Calculated properties

[harmonic transition-state theory on r²SCAN+rVV10//rev-vdW-DF2] dissociation of adsorbed CH3CHCHC into adsorbed CH3CCHC and H on the Co/Si-terminated CoSi2(110) surface (remark: the same calculation in rev-vdW-DF2 missed its lab check on barriers): log10(k_1/s⁻¹), forward step, T = 200 °C = 7.8, log10(k_1/s⁻¹), forward step, T = 300 °C = 8.7, log10(k_1/s⁻¹), forward step, T = 400 °C = 9.3, 300 °C reverse rate constant per site at unit coverages, log10(k/s⁻¹) = 9.0
[r²SCAN] In-Ga-O in the amorphous phase (In:Ga at. ratio 1:5), O atom (bonded to 3 Ga; 3.23 Å from the defect) at an O vacancy (charge 0; the missing O was bonded to 3 Ga; nearest metals Ga at 1.4 Å, Ga at 1.6 Å, Ga at 2.8 Å, Ga at 3.2 Å and Ga at 3.4 Å) (remark: not checked against measurements; a learned potential made the glass; with the core hole its sign may differ): O 1s binding energy shift in the initial-state approximation, relative to the O mean in the pristine film = -0.11 eV, O 1s binding energy shift without final-state effects, relative to the same atom in the absence of the defect = 0.05 eV
[r²SCAN+rVV10 with HSE06 band edges] MgZnSe2 [P-4m2, no. 115], substitutional Cr on the Mg site, atomically ordered alloy (remark: such peaks were too low in GaN; this method missed its lab check on levels): emission peak energy for radiative electron capture in charge state +1 = 1.51 eV
[r²SCAN+rVV10] (001) SrZrO3/BaZrO3 perovskite SL, P21/m phase, 1/1 cation-layer periodicity, no external stress (remark: not checked against measurements; its symmetry isn't settled): Ba effective coordination number = 10.3, maximum displacement d_max of Ba from its ideal site = 0.03 angstrom, ⟨Zr–X⟩ bond length = 2.097 angstrom, smallest nearest-neighbor distance around Zr = 2.070 angstrom, Zr effective coordination number = 6, maximum displacement d_max of Zr from its ideal site = 0.04 angstrom
[r²SCAN+rVV10//rev-vdW-DF2] reaction Ni(iPr-amd)2* → Ni(CH3CH(CH3)NC(CH2)NCH(CH3)CH3)(iPr-amd)* + H* on Ni/Si-terminated NiSi(111) precovered with 1.3 N(CH3)2 per nm², 1.54 nm² cell, iPr-amd: N,N'-diisopropylacetamidinate (remark: the same calculation in rev-vdW-DF2 missed its lab check on clean surfaces' barriers): transition-state energy relative to the gas-phase reactant = -2.02 eV, transition-state energy relative to that on the clean surface, both referenced to the gas phase = 0.66 eV
[rev-vdW-DF2//r²SCAN+rVV10] SiHCl3 on C-type (bixbyite) In2O3(111) after fluorination to 3.4 bridging F per square nanometre, adsorbed as the whole molecule, 0.56 per square nanometre (remark: not checked against measurements; at best metastable, as a reacted form is lower in r2SCAN+rVV10): adsorbate binding energy E_b (more negative = stronger binding) = -0.63 eV
[ωB97X-D3(BJ)] the transition state of the gas-phase protolysis TaF5 + HBr → TaBrF4 + HF, singlet path: r(Ta–F) for the bond being broken = 2.06 angstrom, MBO of the breaking Ta–F bond = 0.58, r(H–Br) for the bond being broken = 1.64 angstrom, MBO of the breaking H–Br bond = 0.57, forming Ta–Br bond length = 2.72 angstrom, Mayer bond order of the forming Ta-Br bond = 0.54
[r²SCAN] P_In defect close to the pseudomorphic In0.5Ga0.5As-on-InP(001) interface, 6.8-Å depth into InP relative to interface 1, bonded to 4 P atoms (remark: one site in one model; the same calculation in HSE06 missed its lab check): defect effective U parameter centered on charge state +1 = 0.17 eV, defect effective U parameter centered on charge state 0 = 0.57 eV, defect effective U parameter centered on charge state -1 = 0.33 eV
[HSE06 on r²SCAN+rVV10 geometries] rutile TiO2 with 1 B for Ti and 1 Ta for Ti in 16 formula units, lowest arrangement found, stress-free, space group P1 (remark: not checked against measurements; the rutile cell can't hold a distortion that may lower it): calculated band-gap energy = 3.5 eV
[PBEsol on HSE06 geometries] Si2N2O [Cmc21, no. 36], complex of substitutional C on the N site and substitutional C on the N site, q = 0, S = 1, approximate C1 symmetry: integrated spin density summed over all C sites = 1.52 electrons, integrated spin density summed over all N sites = 0.19 electrons, integrated spin density summed over all O sites = 0.16 electrons, integrated spin density summed over all Si sites = 0.14 electrons
[DFT-LDA] rutile TiO2 with 1 In for Ti and 1 Sb for Ti in 16 formula units, lowest arrangement found, stress-free, space group Fmm2 (remark: not checked against measurements; the rutile cell can't hold a distortion that may lower it): calculated band-gap energy = 1.8 eV
[RPBE] diffusion of Zr along the fcc Rh Σ5 (210)[001] symmetric tilt GB (remark: the same calculation in r2SCAN missed its lab check): activation energy for diffusion along [001] (including any defect formation energy) = 2.09 eV, activation energy for diffusion along [1-20] (including any defect formation energy) = 2.39 eV, activation energy in the easiest direction minus the bulk value = -1.13 eV, activation energy of the triple product sδD_gb minus that of bulk diffusion (easiest direction) = -1.70 eV
[r²SCAN+rVV10] Ge(111) with a single hydrogen atom chemisorbed on each first-layer germanium atom, etch step (*Ge)GeH3 + HF(g) → *GeH + GeH3F(g) (HF breaking the last Ge-Ge back bond), in-plane cell area of 1.25 nm² (remark: not checked against measurements): adsorption energy E_ads before reaction (negative = exothermic) = -0.18 eV, ΔE (separated reactants → separated products) = 0.11 eV, adsorbed product complex energy with respect to the isolated reactants = -0.05 eV, E_des of the gaseous product = 0.16 eV
[rev-vdW-DF2//r²SCAN+rVV10] bare W(110), etch step CH3F(g) → CH3 (on 3 W) + F (on 1 W) (CH3F breaking its C-F bond), 1.13 nm² cell (remark: not checked against measurements; its electronic state is in doubt): activation energy from the adsorbed state = 0.74 eV, ΔE_TS (relative to the separated reactants) = 0.41 eV, transition-state energy relative to the final state, E_TS − E_FS = 2.97 eV, overall barrier (largest rise from any state to a later one) = 0.74 eV
[PBE0-D3(BJ) on r²SCAN+rVV10 geometries] BPSG oxide with atomic ratios B/Si = 3/14 and P/Si = 2/14 (simulation cell Si28B6P4O75), reaction B-O + H2S → B-SH + H-O of one molecule with one B-O bond, single representative site, bond length 1.38 Å, bond angle 142° at the leaving O, nearest neighbors 3 O for the attacked B and 1 B and 1 P for the leaving O (remark: the glass is a bond-switching model): calculated E_g (Γ point, unreacted cell without the molecule) = 7.81 eV, calculated Γ-point electronic gap of the cell in the initial state (molecule in place, not yet reacted) = 6.42 eV, calculated E_LUMO − E_HOMO at Γ for the TS cell = 7.40 eV, calculated HOMO–LUMO gap of the product cell at Γ = 6.87 eV
[LC-ωPBE-D3(BJ)/SMD//B3LYP-D4] Ge–Ge bond scission by HF2⁻ in water for the germanium model cluster Ge(OH)F2–GeH3, 3 additional explicit H₂O, etchant at 1 mol L⁻¹, associative reaction path (remark: this method missed its lab check; no saddle was found, so a constrained structure stands in for it): ΔG_TS1 relative to the sum of the isolated reactants (Ge–F bond making, T = 25 °C) = 29.3 kJ/mol
[r²SCAN+rVV10] hydroxylated monoclinic HfO2(-111), with 2.3 terminal OH and 2.3 bridging OH per nm², band of the symmetric Hf-O stretch of OH bonded to two Hf (mixed with the bend of OH bonded to two Hf; Hf-O stretch of OH bonded to two Hf; 2 modes per cell) at the reacting site after the step O-H* + HfBr4 → O-HfBr3* + HBr, 1.3 nm² cell (remark: the product may have lower forms): mean bond length ⟨r⟩ of the stretching bonds = 2.116 angstrom, Cartesian IFC between the bonded atoms in the bond direction = 6.4 eV/Å²
[PBEsol on r²SCAN geometries] V on Ta's site in amorphous Ni50Ta50, mean over sites (remark: not checked against measurements; a learned potential made the glass; only 2 sites gave a value): substitutional formation energy referenced to bulk V and bulk Ta = -0.04 eV
[r²SCAN-D4//ωB97X-D3(BJ)] gaseous Ru(CH3CH2O)F4: quartet-to-doublet spin-state energy difference, E_doublet − E_quartet = 55.8 kJ/mol
[HSE] MgZn3Se4 [P-43m, no. 215], Ti interstitial, atomically ordered alloy (remark: a lower state may be missing; this method missed its lab check on levels): E_ZPL (hole capture, initial charge +1) = 1.76 eV, d_FC (hole capture, initial charge state +1) = 0.26 eV, average phonon energy ⟨ħω⟩ for hole trapping at a defect of charge +1 = 28 meV, lower bound to the Huang-Rhys S factor for hole capture at a centre in charge state +1 = 9.4, classical barrier for nonradiative hole capture in charge state +1 = 2.13 eV, vertical emission energy for radiative hole capture by the +1 state = 1.50 eV
[B3LYP-D4/C-PCM] SiF3–CH2F in an aqueous environment, initial state, bond at the dash not yet attacked: silicon–carbon separation along the bond to the leaving group = 1.857 angstrom
[TASK on r²SCAN geometries] cubic BN (F-43m) with a 3.12% Se fraction on the N sublattice (2.7×10²¹ cm⁻³), periodic dopants in the neutral charge state, lattice vectors of the r2SCAN-relaxed undoped host, spin-orbit effects omitted (remark: not checked against measurements; the Fermi level is uncertain): Fermi level relative to the conduction band minimum = 0.680 eV
[G0W0@ωB97X-D3(BJ)//ωB97X-D3(BJ)] gaseous Co(O)H2, name: dihydridooxocobalt (remark: not checked against measurements; a species has a lower, rearranged form): IE of occupied level 7, numbered from the top with degenerate levels merged = 12.6 eV, IE of occupied level 8, numbered from the top with degenerate levels merged = 12.8 eV, IE of occupied level 9, numbered from the top with degenerate levels merged = 12.9 eV, IE of occupied level 10, numbered from the top with degenerate levels merged = 13.2 eV, IE of occupied level 11, numbered from the top with degenerate levels merged = 13.3 eV, IE of occupied level 12, numbered from the top with degenerate levels merged = 13.8 eV
[r²SCAN on HSE06 geometries] wurtzite AlN [P63mc, no. 186], complex of substitutional C on the N site and substitutional C on the N site, charge -1, spin 1/2, about Cs symmetry, nucleus: N with 4 Al at 1.88 to 1.92 Å, 3.08 Å from the atom with the most spin, mean of 2 alike: ¹⁴N quadrupole coupling constant e²qQ/h = -0.06 MHz, spin-up minus spin-down electron count in the atom's Voronoi cell = 0.025 electrons
[HSE] interstitial oxygen near the interfaces of SiO2 with the two polar faces of 4H-SiC (model 3), 5.6 Å into the 4H-SiC from interface 1, the Si face, (0001), of 4H-SiC against SiO2, bonded to 1 C + 2 Si at charge +2, bonded to 4 Si at charge -2, Fermi level at the VBM of 4H-SiC, against O2 molecules (remark: one site in one model; a charge may be bound only by the small cell; not checked against measurements): formation energy for a defect charge of -1 = 4.53 eV
[r²SCAN] rhombohedral YOF [R-3m, no. 166], substitutional Re on the Y site: rhenium Bader net charge at a total defect charge of -4 = 0.06 e
[rev-vdW-DF2//r²SCAN+rVV10] hydroxylated α-Al2O3(0001), with 15.3 bridging OH per nm², reaction O-H* + O-In(OH)2* → (O)2In(OH)* + H2O (condensation; following O-H* + InMe3 → O-InMe2* + CH4 and then O-InMe2* + H2O → O-InMe(OH)* + CH4 and then O-InMe(OH)* + H2O → O-In(OH)2* + CH4; the grafted In is bonded to one O and two OH of the surface), 1.37 nm² cell (remark: not checked against measurements): activation energy = 0.72 eV, transition-state energy relative to the adsorbed products = 0.11 eV, overall energy barrier including desorption (largest rise from any state to a subsequent one) = 1.25 eV
[HISS + transition-state theory with r²SCAN prefactors] one H substituting for O in amorphous InGaZnO4, site-averaged value (remark: a learned potential made the glass; not checked against measurements; in r2SCAN it would probably ionise first at some sites): log10 of the jump rate in Hz at 100 °C, lowest-barrier H hop between metal neighbours, charge state +1 = -12.9, log10 of the jump rate in Hz at 250 °C, lowest-barrier H hop between metal neighbours, charge state +1 = -5.4, log10 of the jump rate in Hz at 400 °C, lowest-barrier H hop between metal neighbours, charge state +1 = -1.3
[r²SCAN] Mo [Im-3m], C-P pair (interstitial C and P on Mo's site), 108-site supercell (remark: not checked against measurements; the interaction reaches far, so further shells and periodic images may matter; only an order of magnitude, with no vibrational entropy): equilibrium log₁₀[c_pair/(c_1 c_2)] in dilute solution at 100 °C (c_1 and c_2 for unpaired atoms, all concentrations per host atom) = 12.6, equilibrium log₁₀[c_pair/(c_1 c_2)] in dilute solution at 400 °C (c_1 and c_2 for unpaired atoms, all concentrations per host atom) = 7.1
[rev-vdW-DF2] single Fe atom adsorbed on Si(111) with a monolayer of Cl (one atop each top-layer Si atom) (remark: the same calculation in r2SCAN+rVV10 missed its lab check on barriers; the adatom is metastable, as it's lower once it enters or rearranges the surface; it may sink or react before it hops): E_d (hopping, easiest direction) = 0.741 eV
[ωB97M-V/SMD//B3LYP-D4] H3PO4-assisted hydrolysis of the Si–N bond in the silicon nitride cluster model Si(NH2)2F-N(SiH3)2 in aqueous solution, 3 additional explicit H₂O, etchant at 1 mol L⁻¹, associative reaction path (remark: this method missed its lab check; probably overstates the barrier, as another protonated group would leave first; counts from a minimum that may not be reached; ωB97M-V's Si-N barriers are far below those from measured etch rates): ΔE‡_elec(gas) contribution to ΔG‡ (25 °C) = 225.7 kJ/mol, implicit-solvent correction to the activation free energy at 25 °C = -174.2 kJ/mol, zero-point correction to the Gibbs free energy barrier at 25 °C = -11.4 kJ/mol, thermal enthalpy contribution to the Gibbs free energy of activation at 25 °C = 0.1 kJ/mol, entropic component of the activation free energy (−TΔS, 25 °C) = -1.2 kJ/mol
[r²SCAN] In-Ga-O in the amorphous phase (In:Ga at. ratio 2:1), In atom (bonded to 5 O; to 6 O without the defect; 2.57 Å from the defect) at an O vacancy (charge +2; the missing O was bonded to 3 In and 1 Ga; nearest metals In at 2.4 Å, Ga at 2.5 Å, In at 2.5 Å, In at 2.6 Å and Ga at 3.3 Å) (remark: not checked against measurements; a learned potential made the glass; includes a lasting rearrangement of the glass; without the cell's charged background, about 0.2 eV higher per unit of positive charge; with the core hole its sign may differ): In 1s binding energy shift in the initial-state approximation, relative to the In mean in the pristine film = -0.02 eV, In 1s binding energy shift without final-state effects, relative to the same atom in the absence of the defect = 0.01 eV